Computed values

Crystal; Space group; Case; Functional; Remark; Surface energy [J/m2]; measured
AcRuGe(001) surface; P4/nmm; -; r2SCAN; -; 0.4; -
Ti3Pt2CuInSn2; Imm2; (051) surface; r2SCAN; may be polar; 1.7; -
Zn4PSe2I; I-42m; (102) surface; r2SCAN; -; 0.5; -
alpha-diiron trioxide(10-14) surface; -; -; r2SCAN+U+rVV10; -; 1.8; Fe2O3 (haematite, R-3c): mean surface energy 1.357 J/m² (surface free energy in vacuo)
La2Pd3Ga2(111) surface; Cmcm; -; r2SCAN; -; 1.1; -
anti-rutile dititanium nitride(110) surface; -; -; r2SCAN; -; 2.5; -
ordered Na1.5Li0.5WMo2Se4(111) surface; P-1; -; r2SCAN; -; 0.5; -
BaPtSb(112) surface; I41md; -; r2SCAN; -; 0.6; -
Li12OsMo5O24; P1; (1-10) surface; r2SCAN; -; 0.5; -
PbLa7GaAl7O24(-111) surface; P1; -; r2SCAN; may be polar; 1.6; -
NaSrCaSiO4F; Ima2; (010) surface; r2SCAN; -; 0.8; -
NiZnAs(100) surface; P-43m; no spin; r2SCAN; -; 1.1; -
tin ditelluride(01-13) surface; P-3m1; -; r2SCAN; -; 0.1; -
K2PbSnIBrCl4; P-1; (112) surface; r2SCAN+rVV10; -; 0.2; -
ZrGaAl2(212) surface; P4/mmm; -; PBEsol; -; 1.3; -
Ag2CdSnSeS3(11-2) surface; Cm; -; r2SCAN+rVV10; -; 0.6; -